Computed values

r2SCAN+rVV10 predicts that a film of CuZn(110) on MgO(110) (rock salt type) (remark: this method failed a lab check: a work of adhesion's change between two substrates) has a work of separation of 1.80 J/m², a work of adhesion (at most twice the metal's surface energy) of 1.80 J/m² and a contact angle of 83 degrees.
r2SCAN+rVV10 gives a HfN(100) (Fm-3m)/GaAs(110) (F-43m) stack (remark: this method failed a lab check: work of separation) a work of separation of 1.66 J/m².
r2SCAN+rVV10 gives a ZrSiO₄(110) (I4₁/amd)/Mo(110) (Im-3m) stack (remark: this method missed its lab check) a static permittivity of the film along the normal of 12.4.
r2SCAN+rVV10 with HSE06 band edges gives NbP(103) (I4₁md) on top of MgTiO₃(10-14) (R-3) (remark: this method failed a lab check: a barrier's change between two metals on one substrate) an electron barrier of 1.02 eV and a hole barrier of 4.24 eV.
r2SCAN+rVV10 predicts that Pm-3m AuZn(110) on I-42d CuAlSe2(110) has a shortest distance across of 2.41 Å and an interface dipole of -0.11 eV.
DFT-r2SCAN predicts that a ScNi₂/Ge(111) stack has an interface energy of -0.11 J/m².
r2SCAN with hybrid band edges predicts that amorphous Sc0.7Hf0.3O1.65 on GaN (remark: a learned potential made the glass; this method failed a lab check: barrier for electrons) has an electron barrier of 1.617 eV.
r2SCAN with HSE06 band edges predicts that a CaSi/BAs(110) stack (remark: this method failed a lab check: a barrier's change between two contacts on one III–V crystal; this method failed a lab check: a barrier's change between two nitrides or other such compounds on Si or Ge) has an electron barrier of 1.57 eV and a hole barrier of 0.19 eV.